With DSH, we obtain for ZnHfO3 (space group Pnma) a calculated energy gap of 5.56 eV.
Calculations on the orthorhombic SrCa₅Zn₆(1 0 0) surface (space group Cmmm) (7.8 Å film) with r²SCAN yield a calculated energy gap of 0.00 eV.
With HSE06, we obtain for the trigonal ZnHfN₂(112̄0) surface (space group P3m1) (8.1 Å film) a calculated energy gap of 3.04 eV.
Calculations on the tetragonal AgHg₂AlSe₄(1 0 0) surface (space group I4̄2m) (12.0 Å film) with HSE06 yield a calculated energy gap of 1.80 eV.